Simulation summary

Rh$_9$WV$_2$ (R$\bar{3}$m) by r2SCAN => mean V Bader volume 9.2 Å³, mean W Bader volume 12.9 Å³, mean Rh Bader volume 14.7 Å³
In$_6$Au$_{12}$Ag (P$\bar{1}$) by r2SCAN => mean Ag Bader volume 15.3 Å³, mean Au Bader volume 21.2 Å³, mean In Bader volume 18.3 Å³
ZnV$_2$Ti$_2$ (I4/mmm) by r2SCAN => mean Ti Bader volume 12.3 Å³, mean V Bader volume 15.9 Å³, mean Zn Bader volume 19.2 Å³
ZnPdBa (P2$_1$3) by r2SCAN => mean Ba Bader volume 29.6 Å³, mean Pd Bader volume 29.3 Å³, mean Zn Bader volume 22.5 Å³
Ga$_3$NiV$_{12}$ (Pmmm) by r2SCAN => mean V Bader volume 12.1 Å³, mean Ni Bader volume 16.2 Å³, mean Ga Bader volume 17.1 Å³
AgMnLa$_2$N (P4/mmm) by r2SCAN => mean La Bader volume 23.0 Å³, mean Mn Bader volume 18.6 Å³, mean Ag Bader volume 29.8 Å³, mean N Bader volume 13.5 Å³
Y$_5$CS$_4$ (I4/mmm) by r2SCAN => mean Y Bader volume 15.0 Å³, mean C Bader volume 22.6 Å³, mean S Bader volume 26.6 Å³
PbThP$_2$O$_8$ (P$\bar{1}$) by r2SCAN => mean Pb Bader volume 19.4 Å³, mean Th Bader volume 17.0 Å³, mean P Bader volume 2.8 Å³, mean O Bader volume 13.9 Å³
Nb3Ni2Pt3 (Immm) by r2SCAN => mean Nb Bader volume 12.9 Å³, mean Ni Bader volume 11.8 Å³, mean Pt Bader volume 18.7 Å³
WScC$_2$ (P6$_3$/mmc) by r2SCAN => mean Sc Bader volume 8.7 Å³, mean W Bader volume 11.8 Å³, mean C Bader volume 11.9 Å³
SrRuSbO6 (P312) by r2SCAN => mean Sr Bader volume 17.8 Å³, mean Ru Bader volume 10.0 Å³, mean Sb Bader volume 9.2 Å³, mean O Bader volume 15.2 Å³
Ti$_3$O$_5$ (P1) by r2SCAN+U => mean Ti Bader volume 7.9 Å³, mean O Bader volume 14.2 Å³